First-principles data

Q: What does DFT-r2SCAN give for Ca1 Cu2 Sr1 in Pmma?
A: The E_f is -0.06 eV/atom.